BN (boron nitride) (space group F-43m), boron recoil atom, struck atom bonded to 4 N, 97.2 eV transferred, single event, 184 atoms per cell, 0 K, initial momentum along [-1 0.15 0.55], 46° off the direction to a bonded atom, N lying 2.9 Å downrange at a lateral offset of 0.7 Å; r²SCAN molecular dynamics; instantaneous KE of the primary recoil (t = 2.17 fs) 87.94 eV; instantaneous KE of the primary recoil (t = 3.01 fs) 83.95 eV; instantaneous KE of the primary recoil (t = 4.45 fs) 73.50 eV; instantaneous KE of the primary recoil (t = 7.01 fs) 16.67 eV; instantaneous KE of the primary recoil (t = 10.07 fs) 9.10 eV; instantaneous KE of the primary recoil (t = 15.35 fs) 5.23 eV
InGaZnO4 (IGZO), oxygen recoil atom, layered, Ga/Zn ordered, cell edges b < a < c, bound to 1 Ga and 3 In, 182 atoms in the cell, 0 K, PKA direction [-1 0.49 -0.37] (60° from the nearest bond direction), aimed 0.8 Å wide of the Zn atom 3.7 Å ahead, one 20.6 eV recoil trajectory; r²SCAN molecular dynamics (remark: may be off, as a trajectory didn't conserve energy well); instantaneous KE of the primary recoil (t = 2.85 fs) 19.73 eV; instantaneous KE of the primary recoil (t = 4.29 fs) 18.75 eV; instantaneous KE of the primary recoil (t = 5.74 fs) 17.66 eV; instantaneous KE of the primary recoil (t = 8.75 fs) 15.14 eV; instantaneous KE of the primary recoil (t = 12.84 fs) 11.78 eV; instantaneous KE of the primary recoil (t = 18.42 fs) 7.60 eV
WSe2 (tungsten diselenide), selenium recoil atom, 2H phase, one run with a 51.4 eV PKA bonded to 3 W atoms, 150-atom cell at 0 K, r2SCAN+rVV10 lattice constants, PKA launched ~3° off [10-10] and 65° from the vector to a bonded neighbour, aimed 1.5 Å wide of the W atom 3.9 Å in front; r²SCAN molecular dynamics; instantaneous KE of the primary recoil (t = 62.08 fs) 10.77 eV; instantaneous KE of the primary recoil (t = 94.17 fs) 3.45 eV; instantaneous KE of the primary recoil (t = 140.08 fs) 0.64 eV; instantaneous KE of the primary recoil (t = 208.18 fs) 0.20 eV; instantaneous KE of the primary recoil (t = 308.52 fs) 0.23 eV; instantaneous KE of the primary recoil (t = 464.94 fs) 0.16 eV
AlAs (aluminum arsenide) (space group F-43m), arsenic recoil atom, struck atom bonded to 4 Al, 14.3 eV transferred, single event, 144 atoms per cell, 0 K, initial momentum along [1 0.08 0.09], 55° off the direction to a bonded atom, Al lying 4.5 Å downrange at a lateral offset of 1.5 Å; r²SCAN molecular dynamics; instantaneous KE of the primary recoil (t = 60.81 fs) 3.60 eV; instantaneous KE of the primary recoil (t = 92.33 fs) 0.79 eV; instantaneous KE of the primary recoil (t = 136.15 fs) 0.30 eV; instantaneous KE of the primary recoil (t = 204.33 fs) 0.10 eV; instantaneous KE of the primary recoil (t = 301.72 fs) 0.13 eV
Sb2Te3, recoiling Te atom, tetradymite structure, bonded to 6 Sb, 140-atom cell at 0 K, at r2SCAN+rVV10's lattice, kicked along [0.61 -1 0.39 -0.08], 37° from pointing at a bonded neighbour, on a line that passes 1.6 Å from the Te atom 4.0 Å ahead, one trajectory after a recoil of 20.6 eV; r²SCAN molecular dynamics; instantaneous KE of the primary recoil (t = 884.64 fs) 0.34 eV; instantaneous KE of the primary recoil (t = 1319.64 fs) 0.51 eV
Si2N2O (disilicon dinitride oxide), silicon recoil atom, in sinoite (c < b < a), an atom bonded to 3 N and 1 O in a 200-atom cell at 0 K, recoiling along [0.15 0.22 -1], 48° off-bond, 0.8 Å from the N atom 3.1 Å ahead, one 61.6 eV recoil event; r²SCAN molecular dynamics; instantaneous KE of the primary recoil (t = 413.06 fs) 0.17 eV; instantaneous KE of the primary recoil (t = 620.26 fs) 0.18 eV
GaN (gallium nitride) (space group P63mc), nitrogen recoil atom, wurtzite lattice, 4 Ga nearest neighbours, simulation cell of 192 atoms at 0 K, initial velocity at roughly 3° to [10-10] and 59° to the direction towards a bonded neighbour, along a line passing 0.5 Å from the Ga atom 3.7 Å in front, a single 20.6 eV recoil event; r²SCAN molecular dynamics; instantaneous KE of the primary recoil (t = 26.18 fs) 4.38 eV; instantaneous KE of the primary recoil (t = 38.98 fs) 0.77 eV; instantaneous KE of the primary recoil (t = 59.05 fs) 1.71 eV; instantaneous KE of the primary recoil (t = 87.85 fs) 1.09 eV; instantaneous KE of the primary recoil (t = 130.68 fs) 0.02 eV; instantaneous KE of the primary recoil (t = 195.51 fs) 0.12 eV
InP (indium phosphide) (space group F-43m), indium recoil atom, single 10.9 eV recoil event, 4 P nearest neighbours, 144-atom supercell at 0 K, initial velocity ~3° from [-1-1-1] and 68° from the vector to one of those neighbours, aimed to miss the P atom 4.4 Å ahead by 2.2 Å; r²SCAN molecular dynamics (remark: may be off, as a trajectory didn't conserve energy well); instantaneous KE of the primary recoil (t = 75.08 fs) 3.49 eV; instantaneous KE of the primary recoil (t = 110.77 fs) 1.37 eV; instantaneous KE of the primary recoil (t = 168.17 fs) 0.46 eV; instantaneous KE of the primary recoil (t = 251.65 fs) 0.04 eV; instantaneous KE of the primary recoil (t = 371.65 fs) 0.04 eV; instantaneous KE of the primary recoil (t = 559.49 fs) 0.11 eV